DFT results

bare Si(100) in the p(2×2) buckled-dimer reconstruction, surface Si atom (bonded to 3 Si, and to B of the adsorbate; 0.3 Å below the adsorbate-free surface's top heavy atom) beside reacted BCl3 (split into BCl2 (on Si) and Cl (on Si)), coverage 0.85 per nm² by r2SCAN+rVV10 (remark: other products may be lower) -> shortest bond length Si-Si 2.35 Å, longest bond length Si-Si 2.42 Å, bond length Si-B (to the adsorbate) 2.00 Å